HSE06 predicts that Mg<sub>2</sub>Ti<sub>2</sub>Ir<sub>2</sub>InAl in #115 has a calculated min. direct gap of 1.553 eV and a median ħω of optical transitions of 3.507 eV. HSE06 gives wurtzite GaAs (-1.5% biaxial strain parallel to (11-20)) a calculated min. direct gap of 1.296 eV, a directionally averaged hole effective mass (harmonic mean) of 0.179 mₑ, a strain energy of 5.528 meV atom⁻¹ and an average in-plane stress (tensile positive) of -2.597 GPa. In the lab, unstrained GaAs (F-43m) shows a band gap of 1.4 eV (300 K). In the lab, unstrained GaAs (zinc blende, F-43m) shows a hole mass of 0.5 m_e. B3PW91 gives FrNa<sub>2</sub>LiCu<sub>2</sub>P<sub>2</sub> in #12 a calculated min. direct gap of 1.812 eV and a median ħω of optical transitions of 4.319 eV. RS-DDH gives Si2H2Cl4 in P21/c (+0.5% uniaxial strain along [001]) a calculated min. direct gap of 7.464 eV. DD-r2SCANH gives C<sub>3</sub>H<sub>6</sub>N<sub>6</sub>O<sub>5</sub> in #14 (at 1.5 GPa) a calculated min. direct gap of 4.715 eV. HSE06 predicts that Y2C3N6 in R-3c (+1.2% biaxial strain in the (0001) plane) has a calculated min. direct gap of 5.352 eV, a strain energy of 1.194 meV atom⁻¹ and an average in-plane stress (tensile positive) of 1.155 GPa. MS1 predicts that CS<sub>2</sub> in #64 has a calculated min. direct gap of 3.627 eV. evGW0@r2SCAN gives Al<sub>4</sub>B<sub>2</sub>N<sub>2</sub>As<sub>3</sub>P in #1 (at 5 GPa) a calculated min. direct gap of 1.006 eV and a median ħω of optical transitions of 6.078 eV.